Computed values

[LAK on r2SCAN geometries] amorphous In-Ga-Zn-O (In:Ga:Zn = 1:3:2), Ga atom (neighbours O at 1.81, 1.83 and 1.84 Å; nearest metal Ga at 2.77 Å; 1.84 Å from the defect) with the most spin in its sphere at an O vacancy (charge +1; the missing O was bonded to 1 In and 2 Ga; nearest metals Ga at 1.8 Å, Ga at 1.8 Å, In at 2.5 Å, Ga at 3.0 Å and Zn at 3.2 Å) (remark: not checked against measurements; a learned potential made the glass; the isotropic part lacks core polarization; this form is never the stable one in HSE06): A_iso(⁶⁹Ga) = 968 MHz, principal value of A(⁶⁹Ga) with the smallest magnitude = 896 MHz, intermediate-magnitude principal value of the ⁶⁹Ga hyperfine tensor = 903 MHz, ⁶⁹Ga hyperfine principal value (largest in magnitude) = 1105 MHz
[LAK on r2SCAN geometries] amorphous Ga2O3, Ga atom (neighbours O at 1.87, 1.89, 1.92, 1.97 and 1.99 Å; nearest metal Ga at 2.90 Å; 4.7 Å from the defect) at an O vacancy (charge +1; the missing O was bonded to 3 Ga; nearest metals Ga at 1.7 Å, Ga at 2.1 Å, Ga at 2.4 Å, Ga at 3.2 Å and Ga at 3.4 Å) (remark: not checked against measurements; a learned potential made the glass; the isotropic part lacks core polarization; this form is never the stable one in HSE06): A_iso(⁶⁹Ga) = 144 MHz, principal value of A(⁶⁹Ga) with the smallest magnitude = 140 MHz, intermediate-magnitude principal value of the ⁶⁹Ga hyperfine tensor = 140 MHz, ⁶⁹Ga hyperfine principal value (largest in magnitude) = 153 MHz
[HSE06 on r2SCAN geometries] amorphous gallium zinc oxide with an atomic Ga:Zn ratio of 2:1, metal with the most spin at an O vacancy (charge +1) (remark: not checked against measurements; a learned potential made the glass; this method's Ga and In couplings were 30 to 70% too small in two measured radicals; the isotropic part lacks core polarization; such forms are almost never the stable ones; some sites may ionize in a larger cell): isotropic ⁶⁹Ga hyperfine coupling (mean over 23 sites where that is Ga) = 2024 MHz, isotropic ⁶⁹Ga hyperfine coupling (lowest of 23 sites where that is Ga) = 967 MHz, isotropic ⁶⁹Ga hyperfine coupling (highest of 23 sites where that is Ga) = 3450 MHz, scatter (1σ) of the isotropic ⁶⁹Ga hyperfine coupling (over 23 sites where that is Ga) = 785 MHz, isotropic ⁶⁹Ga hyperfine coupling (mean over the 20 sites where it's bonded to 3 O) = 2116 MHz, isotropic ⁶⁹Ga hyperfine coupling (mean over the 3 sites where it's bonded to 4 O) = 1411 MHz
[HSE06 on r2SCAN geometries] amorphous InGaZnO4 of low density (5.53 g/cm³), Ga atom (neighbours O at 1.82, 1.86 and 1.88 Å; nearest metal In at 2.97 Å; 3.99 Å from the defect) with the most spin in its sphere at an O vacancy (charge +1; the missing O was bonded to 1 Ga and 2 Zn; nearest metals Ga at 1.8 Å, Zn at 1.9 Å, Zn at 2.2 Å, Zn at 3.2 Å and Zn at 3.5 Å) (remark: not checked against measurements; a learned potential made the glass; this method's Ga and In couplings were 30 to 70% too small in two measured radicals; the isotropic part lacks core polarization; this form is never the stable one in HSE06): A_iso(⁶⁹Ga) = 1679 MHz, principal value of A(⁶⁹Ga) with the smallest magnitude = 1615 MHz, intermediate-magnitude principal value of the ⁶⁹Ga hyperfine tensor = 1620 MHz, ⁶⁹Ga hyperfine principal value (largest in magnitude) = 1803 MHz
[r2SCAN] amorphous gallium zinc oxide with an atomic Ga:Zn ratio of 5:1, Ga atom (neighbours O at 1.82, 1.84, 1.85 and 1.88 Å; nearest metal Zn at 2.91 Å; 4.97 Å from the defect) at an O vacancy holding two H (charge +1; as one H on metal and a hydroxyl; the missing O was bonded to 3 Ga; nearest metals Ga at 1.8 Å, Ga at 1.9 Å, Ga at 2.3 Å, Zn at 2.8 Å and Ga at 3.0 Å) (remark: not checked against measurements; a learned potential made the glass; this method's Ga and In couplings were 30 to 70% too small in two measured radicals; the isotropic part lacks core polarization; this form is never the stable one in HSE06): A_iso(⁶⁹Ga) = 106 MHz, principal value of A(⁶⁹Ga) with the smallest magnitude = 103 MHz, intermediate-magnitude principal value of the ⁶⁹Ga hyperfine tensor = 104 MHz, ⁶⁹Ga hyperfine principal value (largest in magnitude) = 111 MHz
[LAK on r2SCAN geometries] amorphous indium gallium oxide with an atomic In:Ga ratio of 1:5, Ga atom (neighbours O at 1.78, 1.84 and 1.87 Å; nearest metal In at 2.67 Å; 2.27 Å from the defect) at an O vacancy holding one H (charge 0; as H on metal; the missing O was bonded to 1 In and 2 Ga; nearest metals In at 1.9 Å, Ga at 2.0 Å, Ga at 2.3 Å, Ga at 3.2 Å and Ga at 3.6 Å) (remark: not checked against measurements; a learned potential made the glass; the isotropic part lacks core polarization; this form is never the stable one in HSE06): A_iso(⁶⁹Ga) = 1191 MHz, principal value of A(⁶⁹Ga) with the smallest magnitude = 1121 MHz, intermediate-magnitude principal value of the ⁶⁹Ga hyperfine tensor = 1123 MHz, ⁶⁹Ga hyperfine principal value (largest in magnitude) = 1328 MHz
[HSE06 on r2SCAN geometries] amorphous gallium zinc oxide with an atomic Ga:Zn ratio of 1:2, Ga atom (neighbours O at 1.87, 1.96, 2.00 and 2.21 Å; nearest metal Zn at 2.86 Å; 1.7 Å from the defect) with the most spin in its sphere at an O vacancy (charge +1; the missing O was bonded to 1 Ga and 2 Zn; nearest metals Ga at 1.7 Å, Zn at 1.9 Å, Zn at 2.3 Å, Ga at 3.0 Å and Ga at 3.5 Å) (remark: not checked against measurements; a learned potential made the glass; this method's Ga and In couplings were 30 to 70% too small in two measured radicals; the isotropic part lacks core polarization; this form is never the stable one in HSE06): A_iso(⁶⁹Ga) = 2104 MHz, principal value of A(⁶⁹Ga) with the smallest magnitude = 2048 MHz, intermediate-magnitude principal value of the ⁶⁹Ga hyperfine tensor = 2050 MHz, ⁶⁹Ga hyperfine principal value (largest in magnitude) = 2213 MHz
[LAK on r2SCAN geometries] amorphous Ga-Zn oxide (Ga:Zn = 1:1), Ga atom (neighbours O at 1.83, 1.93, 1.98, 2.13 and 2.16 Å; nearest metal Ga at 2.99 Å; 3.9 Å from the defect) at an O vacancy (charge +1; the missing O was bonded to 2 Ga and 2 Zn; nearest metals Ga at 1.8 Å, Ga at 1.8 Å, Zn at 2.3 Å, Zn at 2.4 Å and Zn at 3.5 Å) (remark: not checked against measurements; a learned potential made the glass; the isotropic part lacks core polarization; this form is never the stable one in HSE06): A_iso(⁶⁹Ga) = 114 MHz, principal value of A(⁶⁹Ga) with the smallest magnitude = 111 MHz, intermediate-magnitude principal value of the ⁶⁹Ga hyperfine tensor = 112 MHz, ⁶⁹Ga hyperfine principal value (largest in magnitude) = 120 MHz
[r2SCAN] amorphous In-Ga-Zn oxide (In:Ga:Zn = 1:3:6), Ga atom (neighbours O at 1.83, 1.84 and 1.92 Å; nearest metal Ga at 2.95 Å; 1.56 Å from the defect) with the most spin in its sphere at an O vacancy (charge +1; the missing O was bonded to 2 Ga and 1 Zn; nearest metals Ga at 1.5 Å, Ga at 1.6 Å, Zn at 3.0 Å, Zn at 3.1 Å and Zn at 3.5 Å) (remark: not checked against measurements; a learned potential made the glass; this method's Ga and In couplings were 30 to 70% too small in two measured radicals; the isotropic part lacks core polarization; this form is never the stable one in HSE06): A_iso(⁶⁹Ga) = 1475 MHz, principal value of A(⁶⁹Ga) with the smallest magnitude = 1418 MHz, intermediate-magnitude principal value of the ⁶⁹Ga hyperfine tensor = 1420 MHz, ⁶⁹Ga hyperfine principal value (largest in magnitude) = 1587 MHz
[LAK on r2SCAN geometries] amorphous In-Ga-Zn oxide (In:Ga:Zn = 1:1:2), Ga atom (neighbours O at 1.81, 1.85, 1.88 and 1.94 Å; nearest metal Zn at 2.82 Å; 2.52 Å from the defect) at interstitial H (charge 0; as H on metal; nearest metals Zn at 1.8 Å, Zn at 1.8 Å, Ga at 2.5 Å, Zn at 2.9 Å and Zn at 3.0 Å) (remark: a learned potential made the glass; the structure isn't a minimum in HSE06; the isotropic part lacks core polarization; this form is never the stable one in HSE06): A_iso(⁶⁹Ga) = -45.2 MHz, principal value of A(⁶⁹Ga) with the smallest magnitude = -43.4 MHz, intermediate-magnitude principal value of the ⁶⁹Ga hyperfine tensor = -44.5 MHz, ⁶⁹Ga hyperfine principal value (largest in magnitude) = -47.6 MHz
[r2SCAN] amorphous In-Ga-Zn-O (In:Ga:Zn = 1:2:1), Ga atom (neighbours O at 1.88, 1.91, 1.93, 1.99 and 1.99 Å; nearest metal In at 2.71 Å; 4.28 Å from the defect) at an O vacancy (charge +1; the missing O was bonded to 3 Ga; nearest metals Ga at 1.7 Å, Ga at 1.9 Å, Ga at 2.6 Å, Ga at 3.4 Å and Zn at 3.4 Å) (remark: not checked against measurements; a learned potential made the glass; this method's Ga and In couplings were 30 to 70% too small in two measured radicals; the isotropic part lacks core polarization; this form is never the stable one in HSE06): A_iso(⁶⁹Ga) = 24.1 MHz, principal value of A(⁶⁹Ga) with the smallest magnitude = 22.2 MHz, intermediate-magnitude principal value of the ⁶⁹Ga hyperfine tensor = 22.7 MHz, ⁶⁹Ga hyperfine principal value (largest in magnitude) = 27.3 MHz
[LAK on r2SCAN geometries] amorphous In-Ga-Zn oxide (In:Ga:Zn = 10:1:1), Ga atom (neighbours O at 1.80, 1.83 and 1.87 Å; nearest metal Zn at 3.13 Å; 1.9 Å from the defect) with the most spin in its sphere at an O vacancy (charge +1; the missing O was bonded to 3 In and 1 Ga; nearest metals Ga at 1.9 Å, In at 2.3 Å, In at 2.5 Å, In at 2.8 Å and In at 3.5 Å) (remark: not checked against measurements; a learned potential made the glass; the isotropic part lacks core polarization; this form is never the stable one in HSE06): A_iso(⁶⁹Ga) = 1341 MHz, principal value of A(⁶⁹Ga) with the smallest magnitude = 1276 MHz, intermediate-magnitude principal value of the ⁶⁹Ga hyperfine tensor = 1277 MHz, ⁶⁹Ga hyperfine principal value (largest in magnitude) = 1469 MHz
[HSE06 on r2SCAN geometries] amorphous indium gallium oxide with an atomic In:Ga ratio of 3:1, Ga atom (neighbours O at 1.83, 1.84 and 1.88 Å; nearest metal In at 3.14 Å; 1.79 Å from the defect) with the most spin in its sphere at an O vacancy (charge +1; the missing O was bonded to 2 In and 1 Ga; nearest metals Ga at 1.8 Å, In at 2.1 Å, In at 2.7 Å, In at 2.9 Å and In at 3.7 Å) (remark: not checked against measurements; a learned potential made the glass; this method's Ga and In couplings were 30 to 70% too small in two measured radicals; the isotropic part lacks core polarization; this form is never the stable one in HSE06): A_iso(⁶⁹Ga) = 1797 MHz, principal value of A(⁶⁹Ga) with the smallest magnitude = 1727 MHz, intermediate-magnitude principal value of the ⁶⁹Ga hyperfine tensor = 1729 MHz, ⁶⁹Ga hyperfine principal value (largest in magnitude) = 1934 MHz